Simulation summary

When an S vacancy with added O near the interface of amorphous HfO2 on monolayer WS2 (1.5 Å into the monolayer WS2 from interface 1) is calculated with r2SCAN+rVV10 (remark: one site in one model; shallow levels aren't counted), the q (stable for all E_F in the 1L-WS2 gap) is 0.00 e.